Task: estimate the HISS + transition-state theory with r²SCAN prefactors result for an O vacancy in amorphous InGaZnO4 (168-atom sample no. 6) (remark: a learned potential made the glass; not checked against measurements).
Answer: log₁₀(D / cm² s⁻¹) in charge state +2 at 100 °C -21.1, log₁₀(D / cm² s⁻¹) in charge state +2 at 200 °C -17.1 and log₁₀(D / cm² s⁻¹) in charge state +2 at 300 °C -14.5

Task: estimate the r²SCAN + transition-state theory result for interstitial H in amorphous In-Sn-Zn oxide (In:Sn:Zn = 3:1:2) (145-atom sample no. 6) (remark: a learned potential made the glass; the activation energy is too high, to judge by measurements on In-Ga-Zn oxides).
Answer: log₁₀(D / cm² s⁻¹) in charge state +1 at 100 °C -16.5, log₁₀(D / cm² s⁻¹) in charge state +1 at 200 °C -13.3, log₁₀(D / cm² s⁻¹) in charge state +1 at 300 °C -11.2 and log₁₀(D / cm² s⁻¹) in charge state +1 at 400 °C -9.8

Q: What does HISS + transition-state theory with r²SCAN prefactors give for an O vacancy in amorphous In-Ga-Zn oxide (In:Ga:Zn = 5:1:6) (162-atom sample no. 2) (remark: a learned potential made the glass; not checked against measurements; corrected for the glass's own relaxation)?
A: The lg(D / cm² s⁻¹) at 200 °C, Fermi level at E<sub>C</sub>, with trapping at charge 0 is -16.1 and the lg(D / cm² s⁻¹) at 300 °C, Fermi level at E<sub>C</sub>, with trapping at charge 0 is -13.5.

Task: estimate the HISS + transition-state theory with r²SCAN prefactors result for H interstitial in amorphous Sn-Zn-O (Sn:Zn = 1:1) (155-atom sample no. 6) (remark: a learned potential made the glass; the activation energy is too high, to judge by measurements on In-Ga-Zn oxides).
Answer: log₁₀(D / cm² s⁻¹) in charge state +1 at 100 °C -17.9, log₁₀(D / cm² s⁻¹) in charge state +1 at 200 °C -14.3, log₁₀(D / cm² s⁻¹) in charge state +1 at 300 °C -12.0 and log₁₀(D / cm² s⁻¹) in charge state +1 at 400 °C -10.4

Task: estimate the HSE06 (relaxed in HSE06) + transition-state theory with r²SCAN prefactors result for interstitial H in amorphous In-W-Zn-O with an In:W:Zn atomic ratio of 3:1:2 (155-atom sample no. 1) (remark: a learned potential made the glass; the activation energy is too high, to judge by measurements on In-Ga-Zn oxides).
Answer: lg(D / cm² s⁻¹) at 100 °C, Fermi level at E<sub>C</sub>, with trapping at charge -1 -15.7, lg(D / cm² s⁻¹) at 200 °C, Fermi level at E<sub>C</sub>, with trapping at charge -1 -12.7, lg(D / cm² s⁻¹) at 300 °C, Fermi level at E<sub>C</sub>, with trapping at charge -1 -10.9 and lg(D / cm² s⁻¹) at 400 °C, Fermi level at E<sub>C</sub>, with trapping at charge -1 -9.6

Task: estimate the r²SCAN + transition-state theory result for vacant O site in amorphous Ga–Zn oxide (Ga:Zn = 1:5) (150-atom sample no. 6) (remark: a learned potential made the glass; not checked against measurements; corrected for the glass's own relaxation).
Answer: lg(D / cm² s⁻¹) at 100 °C, Fermi level at E<sub>C</sub>, with trapping at charge 0 -20.7, lg(D / cm² s⁻¹) at 200 °C, Fermi level at E<sub>C</sub>, with trapping at charge 0 -16.1, lg(D / cm² s⁻¹) at 300 °C, Fermi level at E<sub>C</sub>, with trapping at charge 0 -13.1 and lg(D / cm² s⁻¹) at 400 °C, Fermi level at E<sub>C</sub>, with trapping at charge 0 -11.2

Task: estimate the HISS + transition-state theory with r²SCAN prefactors result for interstitial H in amorphous In-Ga-Zn-O with an In:Ga:Zn atomic ratio of 2:2:1 (168-atom sample no. 4) (remark: a learned potential made the glass; the activation energy is too high, to judge by measurements).
Answer: log₁₀(D / cm² s⁻¹) in charge state +1 at 100 °C -19.5, log₁₀(D / cm² s⁻¹) in charge state +1 at 200 °C -15.8 and log₁₀(D / cm² s⁻¹) in charge state +1 at 300 °C -13.3

Task: estimate the HSE06 (relaxed in HSE06) + transition-state theory with r²SCAN prefactors result for vacant O site in amorphous In–Ga oxide (In:Ga = 1:5) (180-atom sample no. 6) (remark: a learned potential made the glass; not checked against measurements; corrected for the glass's own relaxation).
Answer: lg(D / cm² s⁻¹) at 100 °C, Fermi level at E<sub>C</sub>, with trapping at charge 0 -33.6, lg(D / cm² s⁻¹) at 200 °C, Fermi level at E<sub>C</sub>, with trapping at charge 0 -26.6 and lg(D / cm² s⁻¹) at 300 °C, Fermi level at E<sub>C</sub>, with trapping at charge 0 -22.0

Task: estimate the HSE06 (relaxed in HSE06) + transition-state theory with r²SCAN prefactors result for interstitial H in amorphous In-Ga-Zn-O with an In:Ga:Zn atomic ratio of 1:1:4 (156-atom sample no. 4) (remark: a learned potential made the glass; the activation energy is too high, to judge by measurements).
Answer: lg(D / cm² s⁻¹) at 100 °C, Fermi level at E<sub>C</sub>, with trapping at charge -1 -14.7, lg(D / cm² s⁻¹) at 200 °C, Fermi level at E<sub>C</sub>, with trapping at charge -1 -12.0, lg(D / cm² s⁻¹) at 300 °C, Fermi level at E<sub>C</sub>, with trapping at charge -1 -10.3 and lg(D / cm² s⁻¹) at 400 °C, Fermi level at E<sub>C</sub>, with trapping at charge -1 -9.0

Q: What does HISS + transition-state theory with r²SCAN prefactors give for H interstitial in amorphous In-W-O (In:W = 5:1) (165-atom sample no. 4) (remark: a learned potential made the glass; the activation energy is too high, to judge by measurements on In-Ga-Zn oxides)?
A: The log₁₀(D / cm² s⁻¹) in charge state +1 at 100 °C is -21.5, the log₁₀(D / cm² s⁻¹) in charge state +1 at 200 °C is -17.2, the log₁₀(D / cm² s⁻¹) in charge state +1 at 300 °C is -14.4 and the log₁₀(D / cm² s⁻¹) in charge state +1 at 400 °C is -12.5.

Task: estimate the DD-PBE0 + transition-state theory with r²SCAN prefactors result for H interstitial in amorphous In-Zn-O (In:Zn = 1:2) (156-atom sample no. 3) (remark: a learned potential made the glass; the activation energy is too high, to judge by measurements).
Answer: log₁₀(D / cm² s⁻¹) in charge state +1 at 100 °C -16.8, log₁₀(D / cm² s⁻¹) in charge state +1 at 200 °C -13.5, log₁₀(D / cm² s⁻¹) in charge state +1 at 300 °C -11.4 and log₁₀(D / cm² s⁻¹) in charge state +1 at 400 °C -9.9

Task: estimate the HSE06 (relaxed in HSE06) + transition-state theory with r²SCAN prefactors result for interstitial H in amorphous In-Ga-Zn oxide (In:Ga:Zn = 2:1:1) (mean over samples) (remark: a learned potential made the glass; the activation energy is too high, to judge by measurements).
Answer: log₁₀(D / cm² s⁻¹) in charge state +1 at 100 °C -18.2

Q: What does HSE06 (relaxed in HSE06) + transition-state theory with r²SCAN prefactors give for interstitial H in amorphous In-Al-Zn-O with an In:Al:Zn atomic ratio of 3:1:2 (mean over samples) (remark: a learned potential made the glass; the activation energy is too high, to judge by measurements on In-Ga-Zn oxides)?
A: The lg(D / cm² s⁻¹) at 100 °C, Fermi level at E<sub>C</sub>, with trapping at charge -1 is -18.6, the lg(D / cm² s⁻¹) at 200 °C, Fermi level at E<sub>C</sub>, with trapping at charge -1 is -15.0, the lg(D / cm² s⁻¹) at 300 °C, Fermi level at E<sub>C</sub>, with trapping at charge -1 is -12.6 and the lg(D / cm² s⁻¹) at 400 °C, Fermi level at E<sub>C</sub>, with trapping at charge -1 is -11.0.

Q: What does HSE06 (relaxed in HSE06) + transition-state theory with r²SCAN prefactors give for oxygen vacancy in amorphous In–Ga–Zn–O (In:Ga:Zn = 3:1:1) (168-atom sample no. 6) (remark: a learned potential made the glass; not checked against measurements)?
A: The log₁₀(D / cm² s⁻¹) in charge state +2 at 100 °C is -22.7 and the log₁₀(D / cm² s⁻¹) in charge state +2 at 200 °C is -17.8.

Q: What does HSE06 (relaxed in HSE06) + transition-state theory with r²SCAN prefactors give for interstitial H in amorphous SnO2 (mean over samples) (remark: a learned potential made the glass; the activation energy is too high, to judge by measurements on In-Ga-Zn oxides)?
A: The log₁₀(D / cm² s⁻¹) in charge state +1 at 100 °C is -18.7, the log₁₀(D / cm² s⁻¹) in charge state +1 at 200 °C is -15.1, the log₁₀(D / cm² s⁻¹) in charge state +1 at 300 °C is -12.7 and the log₁₀(D / cm² s⁻¹) in charge state +1 at 400 °C is -11.1.

Task: estimate the HSE06 + transition-state theory with r²SCAN prefactors result for H interstitial in amorphous In-W-O (In:W = 14:1) (mean over samples) (remark: a learned potential made the glass; the activation energy is too high, to judge by measurements on In-Ga-Zn oxides).
Answer: lg(D / cm² s⁻¹) at 100 °C, Fermi level at E<sub>C</sub>, with trapping at charge -1 -18.2, lg(D / cm² s⁻¹) at 200 °C, Fermi level at E<sub>C</sub>, with trapping at charge -1 -14.7, lg(D / cm² s⁻¹) at 300 °C, Fermi level at E<sub>C</sub>, with trapping at charge -1 -12.4 and lg(D / cm² s⁻¹) at 400 °C, Fermi level at E<sub>C</sub>, with trapping at charge -1 -10.8

Task: estimate the r²SCAN + transition-state theory result for oxygen vacancy in amorphous In–Ga–Zn–O (In:Ga:Zn = 3:2:1) (174-atom sample no. 6) (remark: a learned potential made the glass; not checked against measurements; corrected for the glass's own relaxation).
Answer: log₁₀(D / cm² s⁻¹) in charge state +2 at 100 °C -18.4, log₁₀(D / cm² s⁻¹) in charge state +2 at 200 °C -14.3, log₁₀(D / cm² s⁻¹) in charge state +2 at 300 °C -11.7 and log₁₀(D / cm² s⁻¹) in charge state +2 at 400 °C -10.0

Q: What does HSE06 (relaxed in HSE06) + transition-state theory with r²SCAN prefactors give for H interstitial in amorphous Ga-Zn-O (Ga:Zn = 2:1) (168-atom sample no. 7) (remark: a learned potential made the glass; the activation energy is too high, to judge by measurements)?
A: The lg(D / cm² s⁻¹) at 100 °C, Fermi level at E<sub>C</sub>, with trapping at charge -1 is -15.6, the lg(D / cm² s⁻¹) at 200 °C, Fermi level at E<sub>C</sub>, with trapping at charge -1 is -12.9, the lg(D / cm² s⁻¹) at 300 °C, Fermi level at E<sub>C</sub>, with trapping at charge -1 is -11.1 and the lg(D / cm² s⁻¹) at 400 °C, Fermi level at E<sub>C</sub>, with trapping at charge -1 is -9.8.

Task: estimate the HISS + transition-state theory with r²SCAN prefactors result for oxygen vacancy point defect in non-crystalline Ga<sub>2</sub>O<sub>3</sub> (180-atom sample no. 4) (remark: a learned potential made the glass; not checked against measurements; corrected for the glass's own relaxation; a lower path may be missing).
Answer: log₁₀(D / cm² s⁻¹) in charge state +2 at 100 °C -23.5, log₁₀(D / cm² s⁻¹) in charge state +2 at 200 °C -18.8, log₁₀(D / cm² s⁻¹) in charge state +2 at 300 °C -15.7 and log₁₀(D / cm² s⁻¹) in charge state +2 at 400 °C -13.6